[the study of doping limits (r2SCAN, against HSE06's band edges)] kesterite Ag2SnTe4Zn: n-type doping limit below the CBM = 0.14 eV, p-type doping limit relative to the valence band maximum = -0.10 eV, higher of the two doping limits, each measured into the gap from its band edge = 0.14 eV
[the study of doping limits (r2SCAN, against HSE06's band edges)] Cu2HgSeSiTe3 [Cm]: n-type doping limit below the CBM = 0.25 eV, p-type doping limit relative to the valence band maximum = -0.17 eV